Calculated properties

We ran MACE-MPA-0 (machine-learned potential) on Sr2Si3Al (space group P-6m2) and found that its formation energy per atom is -0.37 eV atom⁻¹.
We ran r2SCAN+D3(BJ)-ATM on MgCd2Zn3S6 (space group P3m1) and found that its mean clamped-ion dielectric constant is 5.170 and its n_∞ (orientational average) is 2.274.
We ran LDA on Mg2CdZnSe4 (space group Cm) (+1.6% biaxial strain in the (001) plane, other dimensions held) and found that its calculated direct band gap is 1.269 eV.
When MgHg2Zn3O6 (space group P3m1) is calculated with PBEsol, the c44 is 13.01 GPa, the Voigt-Reuss-Hill Poisson ratio ν_VRH is 0.412, the v_L (polycrystal) is 4.429 km/s, the polycrystalline transverse sound velocity is 1.710 km/s and the θ_D from the mean sound velocity is 243.3 K.